amorphous In-Ga-Zn-O (In:Ga:Zn = 3:2:1), O atom (bonded to 2 In and 1 Ga; 3.86 Å from the defect) at interstitial H (charge -1; as H on metal; nearest metals Zn at 1.7 Å, In at 2.0 Å, Ga at 3.0 Å, In at 3.3 Å and Zn at 3.4 Å); r2SCAN (remark: such values missed their lab check; a learned potential made the glass; usually not the lowest form at this charge; includes a lasting rearrangement of the glass); C_Q(¹⁷O) 4.79 MHz; asymmetry parameter η of the electric field gradient tensor 0.58
amorphous Ga-Zn oxide (Ga:Zn = 1:1), O atom (bonded to 1 Ga and 2 Zn; 3.42 Å from the defect) at interstitial H (charge -1; as H on metal; nearest metals Zn at 1.6 Å, Zn at 1.7 Å, Ga at 3.2 Å, Ga at 3.2 Å and Ga at 3.5 Å); LAK on r2SCAN geometries (remark: such values missed their lab check; a learned potential made the glass; usually not the lowest form at this charge; includes a lasting rearrangement of the glass); C_Q(¹⁷O) 5.49 MHz
amorphous In-Ga-Zn-O (In:Ga:Zn = 3:1:1), O atom (bonded to 4 In; 3.56 Å from the defect) at an O vacancy (charge 0; the missing O was bonded to 1 In and 2 Ga; nearest metals In at 1.5 Å, Ga at 1.6 Å, Ga at 2.4 Å, Zn at 2.7 Å and In at 3.4 Å); r2SCAN (remark: such values missed their lab check; a learned potential made the glass); C_Q(¹⁷O) 1.35 MHz; asymmetry parameter η of the electric field gradient tensor 0.38
amorphous In-Ga-O with In:Ga = 1:5, O atom (bonded to 1 In and 2 Ga at 1.85 to 2.08 Å), quenched sample no. 6, free of defects; r2SCAN with semicore states (remark: such values missed their lab check; a learned potential made the glass); C_Q(¹⁷O) 5.46 MHz
amorphous Ga2O3, O atom (bonded to 3 Ga; 2.73 Å from the defect) at an O vacancy holding one H (charge -1; as H on metal; the missing O was bonded to 3 Ga; nearest metals Ga at 1.9 Å, Ga at 1.9 Å, Ga at 2.0 Å, Ga at 2.6 Å and Ga at 3.2 Å); HSE06 on r2SCAN geometries (remark: such values missed their lab check; a learned potential made the glass; metals trap two of the electrons); C_Q(¹⁷O) 5.28 MHz
amorphous In-Zn-O with In:Zn = 2:1, O atom (bonded to 2 In and 2 Zn; 2.84 Å from the defect) at interstitial H (charge +1; as a hydroxyl; nearest metals Zn at 2.4 Å, In at 2.5 Å, In at 2.6 Å, In at 2.7 Å and Zn at 2.8 Å); HSE06 on r2SCAN geometries (remark: such values missed their lab check; a learned potential made the glass); C_Q(¹⁷O) -1.68 MHz
amorphous In-Ga-Zn-O (In:Ga:Zn = 1:4:1), O atom (bonded to 2 In and 1 Ga at 1.84 to 2.10 Å), quenched sample no. 3, free of defects; LAK on r2SCAN geometries (remark: such values missed their lab check; a learned potential made the glass); C_Q(¹⁷O) 4.58 MHz
amorphous In-Ga-Zn oxide (In:Ga:Zn = 2:3:1), O atom (bonded to 1 In, 1 Ga and 2 Zn at 1.84 to 2.37 Å), defect-free, quenched sample 6; r2SCAN with semicore states (remark: such values missed their lab check; a learned potential made the glass); C_Q(¹⁷O) -2.93 MHz
amorphous In-Zn-O with In:Zn = 5:1, O atom (bonded to 4 In; 3.59 Å from the defect) at an O vacancy holding two H (charge +2; as one H on metal and a hydroxyl; the missing O was bonded to 3 In; nearest metals In at 1.9 Å, In at 2.2 Å, In at 2.7 Å, In at 3.1 Å and In at 3.3 Å); r2SCAN (remark: such values missed their lab check; a learned potential made the glass); C_Q(¹⁷O) 3.32 MHz; asymmetry parameter η of the electric field gradient tensor 0.24
amorphous In-Ga-Zn-O (In:Ga:Zn = 1:3:2), O atom (bonded to 1 Ga and 2 Zn; to 1 In, 1 Ga and 2 Zn without the defect; 2.73 Å from the defect) at an O vacancy with one H 2.2 Å away (charge -1; as H on metal; the missing O was bonded to 3 Ga; the metals nearest to the vacant site are Ga at 1.6 Å, Ga at 1.6 Å, Ga at 2.5 Å, Ga at 3.2 Å and Ga at 3.3 Å); LAK on r2SCAN geometries (remark: such values missed their lab check; a learned potential made the glass; metals trap two of the electrons, and in HSE06 such forms are almost never as stable as charge +1); C_Q(¹⁷O) -2.39 MHz
amorphous Ga-Zn-O with Ga:Zn = 2:1, O atom (bonded to 2 Ga at 1.83 to 1.86 Å), quenched sample no. 6, free of defects; LAK on r2SCAN geometries (remark: such values missed their lab check; a learned potential made the glass); C_Q(¹⁷O) -3.59 MHz
amorphous In-Ga-O with In:Ga = 2:1, O atom (bonded to 3 In at 2.07 to 2.11 Å), quenched sample no. 6, free of defects; LAK on r2SCAN geometries (remark: such values missed their lab check; a learned potential made the glass); C_Q(¹⁷O) 2.55 MHz
amorphous In-Ga-Zn-O (In:Ga:Zn = 2:1:3), O atom (bonded to 1 In and 2 Zn; 3.09 Å from the defect) at interstitial H (charge -1; as H on metal; nearest metals In at 1.8 Å, Ga at 1.9 Å, Zn at 2.5 Å, Zn at 3.2 Å and In at 3.3 Å); LAK on r2SCAN geometries (remark: such values missed their lab check; a learned potential made the glass; usually not the lowest form at this charge; includes a lasting rearrangement of the glass); C_Q(¹⁷O) 4.76 MHz
amorphous In-Zn-O with In:Zn = 1:3, O atom (bonded to 4 Zn; 2.84 Å from the defect) at an O vacancy with one H 2.2 Å away (charge -1; as H on metal; the missing O was bonded to 1 In and 3 Zn; the metals nearest to the vacant site are Zn at 1.6 Å, In at 1.9 Å, Zn at 2.1 Å, Zn at 2.2 Å and Zn at 3.2 Å); HSE06 on r2SCAN geometries (remark: such values missed their lab check; a learned potential made the glass; the structure isn't a minimum in HSE06; it may ionize in a larger cell; metals trap two of the electrons, and in HSE06 such forms are almost never as stable as charge +1); C_Q(¹⁷O) -2.26 MHz
amorphous Ga-Zn oxide (Ga:Zn = 5:1), O atom (bonded to 3 Ga; 3.12 Å from the defect) at an O vacancy (charge +2; the missing O was bonded to 3 Ga; nearest metals Ga at 1.5 Å, Ga at 2.0 Å, Ga at 2.8 Å, Ga at 3.0 Å and Ga at 3.4 Å); r2SCAN (remark: such values missed their lab check; a learned potential made the glass); C_Q(¹⁷O) 5.97 MHz; asymmetry parameter η of the electric field gradient tensor 0.34
amorphous In-Ga-Zn-O (In:Ga:Zn = 1:2:1), O atom (bonded to 2 In and 1 Zn at 1.89 to 2.15 Å), quenched sample no. 6, free of defects; r2SCAN with semicore states (remark: such values missed their lab check; a learned potential made the glass); C_Q(¹⁷O) 5.77 MHz